Calculated properties

DFT (LDA) predicts that Fe4CoIn2 [R-3m] has a net magnetic moment μ of 1.37 μ_B/atom.